Computed values

zinc-blende SiGe (F-43m), vacancy of Ge, an ordered alloy, charge -2, spin 1, about D2d symmetry, nucleus: Ge with 4 Si at 2.41 to 2.51 Å, 2.51 Å from the atom with the most spin, mean of 4 alike
functional: DD-PBE0 on HSE06 geometries
remark: a lower, rearranged state exists; the state is in doubt; the isotropic part lacks core polarization
a_iso(⁷³Ge): -15.9 MHz
⁷³Ge anisotropic hf coupling A_aniso (A∥ = A_iso + 2A_aniso): -1.38 MHz

a-HfO2, one Ar atom, at one cell's lowest site, centred 2.24 Å from the nearest atom of the undisturbed glass, closest contact Ar to O 2.58 Å, at rest
functional: r²SCAN+rVV10
remark: a learned potential made the glass
highest harmonic frequency from the guest-only partial Hessian: 260 cm⁻¹
guest harm. vib. freq. (2nd highest, glass fixed): 180 cm⁻¹
3rd highest harmonic eigenfrequency of the guest with the glass immobilised: 120 cm⁻¹

wurtzite-type AlN with calcium substituted on 16.7% and vanadium on 8.33% of the cation sites, stress-free, one quasi-random Al36Ca8V4N48 cell
functional: DFT (PBEsol)
longitudinal sound velocity v33^D: 8.94 km/s

amorphous mixed oxide of indium, gallium and zinc in the atomic proportions 3:1:2, In atom (bonded to 5 O; to 6 O without the defect; 2.45 Å from the defect) at an O vacancy holding two H (charge +2; as one H on metal and a hydroxyl; the missing O was bonded to 2 In and 1 Ga; nearest metals Ga at 1.8 Å, In at 2.2 Å, In at 2.4 Å, Ga at 3.4 Å and Zn at 3.5 Å)
functional: HSE06 on r²SCAN geometries
remark: such values missed their lab check, which had only other elements; a learned potential made the glass
C_Q(¹¹⁵In): -221 MHz

amorphous Ga2O3, O atom (bonded to 2 Ga at 1.76 to 1.80 Å), defect-free, quenched sample 3
functional: LAK on r²SCAN geometries
remark: such values missed their lab check; a learned potential made the glass
nuclear quadrupole coupling constant C_Q of ¹⁷O: -5.29 MHz

tetragonal ZrO2:Si (P42/nmc, Si at 18.8% of cations), stress-free, one quasi-random Zr26Si6O64 cell
functional: DFT-LDA
remark: the same calculation in r2SCAN+rVV10 missed its lab check; the tetragonal cell is distorted, and is tetragonal only on average
one third of the trace of the static dielectric tensor at fixed strain: 26.2
lowest principal static κ at fixed strain: 20.4
middle eigenvalue of the static dielectric tensor at fixed strain: 25.3
largest principal static relative permittivity ε^S: 32.8

a-InGaZnO4 cooled at a rate of 3 × 10¹² K/s, O atom (bonded to 1 In, 2 Ga and 1 Zn at 1.84 to 2.22 Å), defect-free, quenched sample 4
functional: HSE06 on r²SCAN geometries
remark: such values missed their lab check; a learned potential made the glass
nuclear quadrupole coupling constant C_Q of ¹⁷O: 1.98 MHz

H at the coincidence interface of Ir(111) with bcc Ta(110), most stable interstitial site, one solute atom per 0.77 nm², matched at 6:5 surface cells, rotated by 19.5°, Ta strained by 0.8% and -1.3%
functional: r2SCAN meta-GGA
remark: not checked against measurements; an idealized interface, with no sites tried inside the Ta
segregation energy relative to an interstitial site in bulk Ir (negative = favorable segregation): -1.36 eV

the gas-phase reaction Si(NMe2)3(NEt2) → Si(NMe2)3 + NEt2
functional: a collision-limit estimate on ωB97M(2)//PBE0-D3(BJ)
remark: not checked against measurements
log10 k∞ (s⁻¹), upper bound, 200 °C: -24.3
log10 k∞ (s⁻¹), upper bound, 300 °C: -16.3
log10 k∞ (s⁻¹), upper bound, 400 °C: -10.8

wurtzite GaN doped with 41.7% Er on the cation sites, stress-free, one quasi-random Ga28Er20N48 cell
functional: HSE06 hybrid DFT
remark: not checked against measurements
kt^2: 13.0 %

diamond cubic Si (#227), substitutional F impurity (F_Si), charge +1, F relaxed off the site, no free-carrier scattering
functional: PBEsol (partly with r²SCAN force constants) + T-matrix and Boltzmann transport
remark: the same calculation in r2SCAN missed its lab check on dopants that give free carriers; from a small supercell, whose images affect the defect strongly; rough, as an atom is too loosely held to be harmonic
critical defect density nc for a 10% loss of lattice thermal conductivity (LTC) at 300 K: 8.8e+17 per cm³
critical defect density nc for a 50% loss of lattice thermal conductivity (LTC) at 300 K: 2.2e+19 per cm³

CH3CH(CH)NC(CH3)NCH(CH3)CH3* → CH3CH(CH3)NC(CH3)N* + CH3CHCH* on Al/Co-terminated CoAl(110)
functional: optB88-vdW//rev-vdW-DF2
remark: not checked against measurements; the program warned about an electronic state
energy change of the surface reaction, each species adsorbed on its own: -0.66 eV

gas-phase DI process e⁻ + AlCl2(OH) → 2e⁻ + AlCl2⁺ + OH
functional: ωB97M-V//ωB97X-D3(BJ)
remark: not checked against measurements
thermodynamic threshold (T = 0 K): 13.19 eV

amorphous In-Zn oxide (In:Zn = 5:1), O atom (neighbours In at 2.03 Å (which has 5 O), In at 2.08 Å (6 O), In at 2.13 Å (6 O); H at 2.20 Å; 2.2 Å from the defect) at interstitial H (charge 0; as H on metal; nearest metals In at 2.0 Å, In at 2.1 Å, Zn at 3.1 Å, In at 3.2 Å and In at 3.5 Å)
functional: r2SCAN meta-GGA
remark: a learned potential made the glass; the structure isn't a minimum in HSE06; this form is never the stable one in HSE06
¹⁷O Fermi contact term: -46.0 MHz
principal value of A(¹⁷O) with the smallest magnitude: -12.0 MHz
intermediate-magnitude principal value of the ¹⁷O hyperfine tensor: -14.0 MHz
principal ¹⁷O hyperfine coupling constant of largest magnitude: -111 MHz

(Ga, Ta) co-doped monoclinic Hf0.5Zr0.5O2 (P21/c) with 12.5% Ga and 12.5% Ta on the cation sites, stress-free, one quasi-random Hf12Zr12Ga4Ta4O64 cell
functional: r²SCAN+rVV10
beta angle of the monoclinic unit cell: 98.5 deg
volume per cation site: 33.89 Å3

alpha-quartz SiO2, N–N complex (N_O–N_O), charge +1, spin 1/2, about C1 symmetry, nucleus: Si with 3 O at 1.59 to 1.62 Å and 1 N at 1.87 Å, 1.87 Å from the atom with the most spin
functional: HSE06 hybrid DFT
remark: the isotropic part lacks core polarization
²⁹Si A-tensor principal component of least magnitude: 8.51 MHz
intermediate-magnitude principal value of the ²⁹Si hyperfine tensor: 12.6 MHz
largest-magnitude principal value of the ²⁹Si hyperfine tensor: 13.6 MHz

Ru_Ti in a-Ti35Al15N50, mean over sites
functional: RPBE on r²SCAN geometries
remark: not checked against measurements; a learned potential made the glass
substitutional defect formation energy (bulk Ru and bulk Ti reservoirs): 3.05 eV

a-In-Zn-O (cation ratio In:Zn = 1:1), Zn atom (bonded to 4 O at 1.92 to 2.10 Å), defect-free, quenched sample 1
functional: HSE06 on r²SCAN geometries
remark: such values missed their lab check; a learned potential made the glass
QCC C_Q for Zn-67: -21.0 MHz

free pair of neutral cobalt and germanium atoms, lowest electronic state found, relative to the separate atoms
functional: scalar-relativistic LDA
remark: not checked against measurements
interatomic potential energy U(r) at r = 0.6 Å: 736.4 eV
interatomic potential energy U(r) at r = 0.7 Å: 434.0 eV
interatomic potential energy U(r) at r = 0.8 Å: 258.8 eV
interatomic potential energy U(r) at r = 0.9 Å: 154.7 eV
interatomic potential energy U(r) at r = 1 Å: 92.33 eV
interatomic potential energy U(r) at r = 1.1 Å: 54.18 eV

silicon adsorption system on fcc copper (110) with one adsorbed atom per cell, 108 Å² surface cell
functional: r²SCAN + Boltzmann transport
remark: this method missed its lab check
fraction of drift momentum lost in surface scattering, 1 - p (0 if specular): 0.450
surface-scattering contribution to the resistivity–thickness product per surface, thick-film limit, averaged over current directions: 5.93 μΩ cm nm
Δρ·d per surface, thick-film limit, I ∥ [1-10]: 5.20 μΩ cm nm
Δρ·d per surface, thick-film limit, I ∥ [001]: 6.66 μΩ cm nm
effective diffuse-scattering area per defect: 37.0 Å²
Δ(ρt) relative to the clean surface, per defect per nm²: 4.86 μΩ cm nm

the reaction Al(CH3CH(CH2)CH3)Cl* → AlCl* + CH3CH(CH2)CH3* on Al/Sc-terminated Al3Sc(111)
functional: optB88-vdW//rev-vdW-DF2
remark: the same calculation in rev-vdW-DF2 missed its lab check
energy barrier for the surface reaction from the adsorbed initial state: 1.19 eV

oxygen vacancy (V_O) close to the interface between amorphous ZrO2 and amorphous Al2O3, 4.1 Å into the amorphous ZrO2 from interface 2, at a site bonded to 3 Zr
functional: HISS
remark: one site in one model; shallow levels aren't counted; a lower structure may be missing
equilibrium trap charge state with EF at Ev of a-ZrO2: 2 e
stable charge state at the CBM of amorphous ZrO2: 0.00 e

gaseous AlMe2(CH2SiMe3), name: dimethyl(trimethylsilylmethyl)aluminium
functional: PBE0-D3(BJ)//ωB97X-D3(BJ)
remark: not checked against measurements; the ion is at best metastable
adiabatic electron affinity EA_ad: 0.12 eV
VDE (anion): 0.83 eV

wurtzite AlN (P63mc), interstitial H next to interstitial N, charge -1, spin 1/2, about Cs symmetry, nucleus: N with 4 Al at 1.76 to 1.94 Å and 1 N at 2.00 Å, part of the defect and with the most spin
functional: r²SCAN on HSE06 geometries
remark: this charge is never the stable one
¹⁴N quadrupole coupling constant e²qQ/h: 3.38 MHz
net spin within the atom's Voronoi cell: 0.563 electrons

amorphous mixed oxide of indium, gallium and zinc in the atomic proportions 1:3:6, O atom (bonded to 1 In, 1 Ga and 2 Zn; 3.35 Å from the defect) at interstitial H (charge +1; as a hydroxyl; nearest metals Ga at 2.4 Å, Zn at 2.4 Å, Zn at 2.6 Å, Ga at 3.2 Å and Zn at 3.4 Å)
functional: LAK on r²SCAN geometries
remark: such values missed their lab check; a learned potential made the glass
nuclear quadrupole coupling constant C_Q of ¹⁷O: -1.70 MHz

180°-twisted PtS2 bilayer with AbC AcB stacking, under a vertical pressure of 1 GPa, sites lettered from the bottom, anions in capitals
functional: rev-vdW-DF2
remark: not checked against measurements; sensitive to the choice of valence shells
d_int (distance between the layers' facing atomic planes): 2.671 Å

reaction Ir(EtCp)(chd)* + O* → Ir(cyclo[CH2CHCHCHCHCH])(EtCp)* + OH* on Ir(111) precovered with 7.4 O per nm², 1.61 nm² cell, chd: 1,3-cyclohexadiene
functional: rev-vdW-DF2
remark: this method missed its lab check on clean surfaces' barriers; includes a transfer of charge that depends on the cell, and is probably overstated; an adsorbed state may be short-lived; the barrier may be too high, as the path starts above the reactants' lowest state
activation barrier from reactants adsorbed at infinite separation: 0.89 eV

the gas-phase reaction LaF3 → LaF2 + F
functional: a collision-limit estimate on r²SCAN-D4//PBE0-D3(BJ)
remark: not checked against measurements
log10 k∞ (s⁻¹), upper bound, 200 °C: -54.7
log10 k∞ (s⁻¹), upper bound, 300 °C: -42.2
log10 k∞ (s⁻¹), upper bound, 400 °C: -33.4

antipolar orthorhombic (Pbca) ZrO2 with Sc on 6.25% of the cation sites and compensating vacancies on 1.56% of the O sites, clamped to the polar phase's (111) plane at -2% biaxial strain, in its own lowest orientation, one quasi-random Zr30Sc2O63 cell
functional: r2SCAN meta-GGA
remark: not checked against measurements
minimum pseudocubic lattice parameter: 5.021 Å
intermediate pseudocubic lattice constant: 5.071 Å
longest cell edge in the pseudocubic setting: 5.223 Å

wurtzite GaN, Ag on the Ga site (Ag_Ga)
functional: r2SCAN meta-GGA
QTAIM charge of the Ag atom with the defect in the +1 charge state: 0.79 e
QTAIM charge of the Ag atom with the defect in the 0 charge state: 0.70 e
QTAIM charge of the Ag atom with the defect in the -2 charge state: 0.38 e

wurtzite ZnO with 25% Mg on the cation sublattice, the Mg atoms filling neighboring basal planes in turn, stress-free, Zn36Mg12O48 cell
functional: r2SCAN meta-GGA
remark: not checked against measurements
κ⊥ (static, perpendicular to c, fixed strain): 7.85
static relative permittivity εr along c at constant strain: 8.42

amorphous In2O3, O atom (bonded to 3 In; 2.79 Å from the defect) at interstitial H (charge -1; as a hydroxyl; nearest metals In at 2.6 Å, In at 2.7 Å, In at 2.7 Å, In at 3.2 Å and In at 3.2 Å)
functional: r2SCAN meta-GGA
remark: not checked against measurements; a learned potential made the glass; it may ionize in a larger cell; metals trap two of the electrons, and in HSE06 such forms are almost never as stable as charge +1; includes a lasting rearrangement of the glass; without the cell's charged background, about 0.2 eV higher per unit of positive charge; with the core hole its sign may differ
initial-state O 1s core-level binding energy shift relative to the O average in the defect-free film: 0.11 eV
initial-state ΔBE(O 1s) vs. the same atom without the defect: 0.34 eV